At the DLPNO-CCSD(T)/CBS//B3LYP-D4 plus ωB97M-V/SMD solvation with no outer waters and a literature proton hydration energy level, the aqueous half-reaction [Sn(OH)3(H2O)3]⁺ + 2 e⁻ ⇌ [Sn(OH)3]⁻ + 3 H2O (remark: the same calculation in ωB97M-V/SMD missed its lab check; the method's mean absolute error on like measurements is 0.29 V) shows an E° vs SHE of 0.03 V. At the CCSD(T)//PBE0-D3(BJ) level, the gas-phase reaction ZnCl(StBu) → ZnCl(SH) + Me2C=CH2 (remark: not checked against measurements) shows a ΔH‡ (298 K), one step of 233.6 kJ/mol. According to scalar-relativistic r2SCAN, an isolated pair of neutral Ca and Lu atoms (lowest electronic state found) has an energy gap between the two lowest electronic configurations found at 2.6 Å of 0.74 eV and an energy gap between the two lowest electronic configurations found at 2.8 Å of 0.55 eV. At the r²SCAN level, the Al–N complex (Al_Ge–N_Ge) in α-Ge (at the experimental lattice parameters, charge state 0) (remark: such values missed their lab check; one k-point can split like atoms by about 0.3 eV) shows an initial-state Ge 2p core-level shift (CLS) in binding energy vs. pristine bulk, mean over 3 atoms 2.6 Å from the defect centre of 0.86 eV, an initial-state Ge 2p core-level shift (CLS) in binding energy vs. pristine bulk, mean over 3 atoms 3.1 Å from the defect centre of -0.41 eV, an initial-state Ge 2p core-level shift (CLS) in binding energy vs. pristine bulk, mean over 5 atoms 4.0 Å from the defect centre of 0.10 eV, an initial-state Ge 2p core-level shift (CLS) in binding energy vs. pristine bulk, mean over 2 atoms 4.3 Å from the defect centre of -0.15 eV and an initial-state Ge 2p core-level shift (CLS) in binding energy vs. pristine bulk, mean over 3 atoms 4.7 Å from the defect centre of 0.13 eV. According to RPBE//rev-vdW-DF2, Ru(EtCp)(dmpd) adsorbed on Ru(0001) precovered with 0.6 dmpd per nm² (1.59 nm² cell, dmpd: 2,4-dimethylpentadienyl) (remark: the same calculation in rev-vdW-DF2 missed its lab check on clean surfaces) has a surface binding energy of the adsorbate, Eb (negative if bound) of 0.90 eV. At the ωB97M-V with measured sublimation enthalpies level, the reaction RhCp(CO)2(g) + 19/4 H2O2(g) → Rh(s) + 3/4 CpH(g) + 13/4 CO2(g) + 5 H2O(g) (remark: this method missed its lab check) shows a ΔH_298K for the reaction of -16.67 eV. According to r2SCAN with HSE06 band edges, Rh on the Zr site in tetragonal ZrO2 (under the most favourable growth conditions for the dopant, Δμ_Rh = -0.32 eV and Δμ_Zr = -8.6 eV relative to the elemental phases) (remark: an unsure finite-size correction; not checked against measurements) has an E_form at the VBM (q = +7) of -6.59 eV. At the HSE06 level, interstitial O in amorphous In-Zn oxide (In:Zn = 2:1) (at a site where it rests at charge 0 as a peroxide ion, with O bonded to In at 2.22 Å, In at 2.25 Å, and O bonded to In at 2.22 Å, In at 2.31 Å, Zn at 2.40 Å) (remark: a learned potential made the glass; not checked against measurements, and a related check on crystals missed; one site in one model) shows a transition level ε(2−/0) measured from the VBM of 1.41 eV.